When LaScZnAl in No. 216 is calculated with r²SCAN, the average volume per atom is 23 Å³/atom.